When GaSe2 (P-1) (at 300 K) is calculated with r2SCAN+rVV10, the lattice thermal conductivity within one 100 nm grain (a) is 5.3 W/(m K), the lattice thermal conductivity within one 100 nm grain (b) is 0.68 W/(m K) and the lattice thermal conductivity within one 100 nm grain (c) is 3.0 W/(m K).
When ScSeS (C2/m) (at 300 K) is calculated with r2SCAN, the lattice thermal conductivity within one 100 nm grain (a) is 1.3 W/(m K), the lattice thermal conductivity within one 100 nm grain (b) is 6.0 W/(m K) and the lattice thermal conductivity within one 100 nm grain (c) is 6.9 W/(m K).
When AgCuGa2O4 (P-6m2) (at 300 K) is calculated with r2SCAN, the lattice thermal conductivity within one 100 nm grain (a) is 13 W/(m K), the lattice thermal conductivity within one 100 nm grain (b) is 13 W/(m K) and the lattice thermal conductivity within one 100 nm grain (c) is 13 W/(m K).
We ran r2SCAN on AgCuHgSiSe4 (#82) (temp. 300 K) and found that its lattice thermal conductivity within one 100 nm grain (a) is 0.55 W/(m K), its lattice thermal conductivity within one 100 nm grain (b) is 0.55 W/(m K) and its lattice thermal conductivity within one 100 nm grain (c) is 0.42 W/(m K).
We ran r2SCAN on delafossite AgScO2 (R-3m) (at 300 K) and found that its lattice thermal conductivity within one 100 nm grain (a) is 14 W/(m K), its lattice thermal conductivity within one 100 nm grain (b) is 14 W/(m K) and its lattice thermal conductivity within one 100 nm grain (c) is 16 W/(m K).
We ran r2SCAN+U on CoSn(BO3)2 (R-3) (at 600 K) and found that its lattice thermal conductivity within one 100 nm grain (a) is 5.9 W/(m K), its lattice thermal conductivity within one 100 nm grain (b) is 5.9 W/(m K) and its lattice thermal conductivity within one 100 nm grain (c) is 4.0 W/(m K).
We ran r2SCAN on Cu4CdZnSn2S8 (#111) (temp. 300 K) and found that its lattice thermal conductivity within one 100 nm grain (a) is 3.3 W/(m K), its lattice thermal conductivity within one 100 nm grain (b) is 3.3 W/(m K) and its lattice thermal conductivity within one 100 nm grain (c) is 2.2 W/(m K).
When CaMn2PN (#63) (temp. 300 K) is calculated with r2SCAN, the lattice thermal conductivity within one 100 nm grain (a) is 7.0 W/(m K), the lattice thermal conductivity within one 100 nm grain (b) is 6.1 W/(m K) and the lattice thermal conductivity within one 100 nm grain (c) is 8.4 W/(m K).
We ran r2SCAN on Zn2MnAl3S8 (R-3m) (at 300 K) (remark: metallic, and in good metals electrons carry most of the heat; the lattice part leaves out scattering by electrons, so may be too high) and found that its lattice thermal conductivity within one 100 nm grain (a) is 4.8 W/(m K), its lattice thermal conductivity within one 100 nm grain (b) is 4.8 W/(m K) and its lattice thermal conductivity within one 100 nm grain (c) is 4.6 W/(m K).
We ran r2SCAN+U on ScGa2MoO6 (C2/c) (at 600 K) and found that its lattice thermal conductivity within one 100 nm grain (a) is 4.5 W/(m K), its lattice thermal conductivity within one 100 nm grain (b) is 5.4 W/(m K) and its lattice thermal conductivity within one 100 nm grain (c) is 7.5 W/(m K).
We ran r2SCAN on BaSrPdF6 (#41) (temp. 300 K) and found that its lattice thermal conductivity within one 100 nm grain (a) is 1.1 W/(m K), its lattice thermal conductivity within one 100 nm grain (b) is 1.1 W/(m K) and its lattice thermal conductivity within one 100 nm grain (c) is 1.1 W/(m K).
We ran r2SCAN+U on Rb2Ni2TeO6 (C2/m) (at 300 K) and found that its lattice thermal conductivity within one 100 nm grain (a) is 3.2 W/(m K), its lattice thermal conductivity within one 100 nm grain (b) is 3.2 W/(m K) and its lattice thermal conductivity within one 100 nm grain (c) is 1.7 W/(m K).
When WMoSe2S2 (#156) (temp. 300 K) is calculated with r2SCAN+rVV10, the lattice thermal conductivity within one 100 nm grain (a) is 30 W/(m K), the lattice thermal conductivity within one 100 nm grain (b) is 30 W/(m K) and the lattice thermal conductivity within one 100 nm grain (c) is 0.31 W/(m K).
When Ca2PtO4 (#65) (temp. 300 K) is calculated with r2SCAN, the lattice thermal conductivity within one 100 nm grain (a) is 8.0 W/(m K), the lattice thermal conductivity within one 100 nm grain (b) is 7.0 W/(m K) and the lattice thermal conductivity within one 100 nm grain (c) is 26 W/(m K).
When SrAl2S4 (Cccm) (at 300 K) is calculated with r2SCAN, the lattice thermal conductivity within one 100 nm grain (a) is 6.4 W/(m K), the lattice thermal conductivity within one 100 nm grain (b) is 1.8 W/(m K) and the lattice thermal conductivity within one 100 nm grain (c) is 1.6 W/(m K).
When LaSb3O9 (#63) (temp. 300 K) is calculated with r2SCAN, the lattice thermal conductivity within one 100 nm grain (a) is 5.8 W/(m K), the lattice thermal conductivity within one 100 nm grain (b) is 4.5 W/(m K) and the lattice thermal conductivity within one 100 nm grain (c) is 3.8 W/(m K).
When urusovite CuAlO(AsO4) (temp. 300 K) is calculated with r2SCAN, the lattice thermal conductivity within one 100 nm grain (a) is 3.9 W/(m K), the lattice thermal conductivity within one 100 nm grain (b) is 5.0 W/(m K) and the lattice thermal conductivity within one 100 nm grain (c) is 3.5 W/(m K).
We ran r2SCAN+U on Ba3Mn2HfO9 (#194) (temp. 300 K) and found that its lattice thermal conductivity within one 100 nm grain (a) is 3.7 W/(m K), its lattice thermal conductivity within one 100 nm grain (b) is 3.7 W/(m K) and its lattice thermal conductivity within one 100 nm grain (c) is 4.2 W/(m K).
We ran r2SCAN on huntite-type YGa3(BO3)4 (temp. 600 K) and found that its lattice thermal conductivity within one 100 nm grain (a) is 2.5 W/(m K), its lattice thermal conductivity within one 100 nm grain (b) is 2.5 W/(m K) and its lattice thermal conductivity within one 100 nm grain (c) is 2.9 W/(m K).
We ran r2SCAN+U on Mg2Co3O8 (#186) (temp. 600 K) and found that its lattice thermal conductivity within one 100 nm grain (a) is 8.9 W/(m K), its lattice thermal conductivity within one 100 nm grain (b) is 8.9 W/(m K) and its lattice thermal conductivity within one 100 nm grain (c) is 3.6 W/(m K).
When ZnGaAlTe4 (#82) (temp. 600 K) is calculated with r2SCAN+rVV10, the lattice thermal conductivity within one 100 nm grain (a) is 1.7 W/(m K), the lattice thermal conductivity within one 100 nm grain (b) is 1.7 W/(m K) and the lattice thermal conductivity within one 100 nm grain (c) is 1.9 W/(m K).
We ran r2SCAN on NASICON-type RbTi2(PO4)3 (temp. 300 K) and found that its lattice thermal conductivity within one 100 nm grain (a) is 1.8 W/(m K), its lattice thermal conductivity within one 100 nm grain (b) is 1.8 W/(m K) and its lattice thermal conductivity within one 100 nm grain (c) is 2.3 W/(m K).
When AgVAsO6 (#15) (temp. 300 K) is calculated with r2SCAN, the lattice thermal conductivity within one 100 nm grain (a) is 5.7 W/(m K), the lattice thermal conductivity within one 100 nm grain (b) is 4.8 W/(m K) and the lattice thermal conductivity within one 100 nm grain (c) is 2.7 W/(m K).
We ran r2SCAN+U on Zn2MnSbO6 (#1) (temp. 300 K) and found that its lattice thermal conductivity within one 100 nm grain (a) is 4.1 W/(m K), its lattice thermal conductivity within one 100 nm grain (b) is 3.8 W/(m K) and its lattice thermal conductivity within one 100 nm grain (c) is 3.9 W/(m K).